Computed values

- M'-gadolinium tantalate, Si_O (4-fold site), 1/16 substitution: HSEsol calculated gap between filled and empty levels 1.650 eV, net spin moment of the cell 28 μB, largest spin moment on one atom 6.942 μB
- In4P3As (Pm), Si substituting for In (site 1 of 8), 1 in 16: PBEsol (remark: doubtful: the moment doesn't fit the electron count, so bands are partly filled on this k-mesh) calculated gap between filled and empty levels 0.000 eV, calculated widest gap near the Fermi level 0.217 eV
- orthorhombic GeS (Pnma), Si substituting for S, 12.5% Si: HSE06 calculated gap between filled and empty levels 0.000 eV
- Sn3Ge2Si3 (P3m1), neutral Si-on-Ge antisite (next to 4 Si), 32-atom cell: HSE06 calculated gap between filled and empty levels 0.174 eV